{"formula": "gas-phase reaction LaCp2(OEt) → LaCp2 + OEt", "xc": "a collision-limit estimate on ωB97M(2)//PBE0-D3(BJ)", "remark": "not checked against measurements", "log10 of an upper bound on the high-pressure rate constant in s⁻¹ at 200 °C": -32.5, "log10 of an upper bound on the high-pressure rate constant in s⁻¹ at 300 °C": -23.4, "log10 of an upper bound on the high-pressure rate constant in s⁻¹ at 400 °C": -17.0}
{"formula": "gas-phase reaction ReMe(CO)5 → ReMe(CO)4 + CO", "xc": "a collision-limit estimate on ωB97M(2)//PBE0-D3(BJ)", "remark": "not checked against measurements", "log10 of an upper bound on the high-pressure rate constant in s⁻¹ at 200 °C": 0.2, "log10 of an upper bound on the high-pressure rate constant in s⁻¹ at 300 °C": 3.4, "log10 of an upper bound on the high-pressure rate constant in s⁻¹ at 400 °C": 5.6}